Simulation summary

formula & symmetry & system & method & remark & isotropic hyperfine parameter a(⁶⁹Ga) [MHz] & dipolar hyperfine coupling T(⁶⁹Ga) (A∥ = A$_{iso}$ + 2T) [MHz] \\
\hline
beta-Ga$_{2}$O$_{3}$ & C2/m, #12 & Zn-Ti pair (Zn$_{\mathrm{Ga}}$–Ti$_{\mathrm{Ga}}$), charge +1, spin 1/2, on the Ga site with 4 O at a mean 1.84 Å and the Ga site with 6 O at a mean 2.00 Å, about C1 symmetry, nucleus: Ga with 4 O at 1.82 to 1.87 Å, 3.24 Å from the atom with the most spin & hybrid DFT (HSE06) & the isotropic part lacks core polarization & -25.1 & 0.55 \\
zinc-blende GaAs & F-43m & Zn on Ga's site next to a vacancy of As, charge +1, spin 1/2, about Cs symmetry, nucleus: Ga with 3 As at 2.40 to 2.41 Å, 4.24 Å from the atom with the most spin, mean of 2 alike & DD-PBE0 on HSE06 geometries & this charge is never the stable one; the isotropic part lacks core polarization & 22.2 & 16.0 \\
wurtzite GaN & P6$_{3}$mc, #186 & P-Mn pair (P$_{\mathrm{N}}$–Mn$_{\mathrm{Ga}}$), charge +1, spin 3/2, about Cs symmetry, nucleus: Ga with 4 N at 1.92 to 1.98 Å, 2.89 Å from the atom with the most spin, mean of 2 alike & hybrid DFT (HSE06) & the isotropic part lacks core polarization & 14.4 & 1.08 \\